Simulation summary

Rb2PbSnBr6 (space group Fm-3m) / r2SCAN+rVV10 / highest hole effective mass in any crystal direction: 0.11 m_e / splitting between the top two valence bands at the VBM: 2.55 eV / minimum energy separation to the next conduction band for states near the CBM: 0.00 eV / minimum energy spacing between the highest and second-highest valence bands near the band edge: 2.45 eV / energy separation between the CBM and the opposite-spin conduction band edge: 0.00 eV / abs(E$_{v}$↑ − E$_{v}$↓): 0.00 eV
CaMn$_{2}$Sb$_{2}$ (space group P$\bar{3}$m1) / r2SCAN+rVV10 / density: 5.03 g/cm3 / cohesive energy E$_{c}$: 3.57 eV atom⁻¹
CaMgBeN$_{2}$ (space group C2/m) / r²SCAN / E$_{f}$: -0.99 eV atom⁻¹
3R-TaS$_{2}$ / r2SCAN with spin-orbit coupling / mean spin-splitting energy ⟨ΔE⟩ at E$_{F}$ (r²SCAN): 188 meV